DFT results

r2SCAN+rVV10 gives rhombohedral Al2O3(0001)/NiCl2(0001) a work of separation of 0.381 J m-2, a shortest interatomic distance across the interface of 2.67 Å and an interface dipole of 0.406 eV.

r2SCAN+rVV10 predicts that Pnma PtSi(100) on C2/m Ni3Sn4(20-1) has a work of separation of 2.64 J m-2, a shortest interatomic distance across the interface of 2.16 Å and a contact potential difference of 0.630 eV.

r2SCAN+rVV10 predicts that TaSi2(10-10)/GaP(110) (remark: this method failed a lab check: work of separation) has a work of separation of 1.95 J m-2.

r2SCAN+rVV10 gives P-4m2 InGaP2(100) [zincblende (110)] on I-42d CuGaSe2(110) a work of separation of 1.49 J m-2, a shortest interatomic distance across the interface of 2.21 Å and an interface dipole of 0.0742 eV.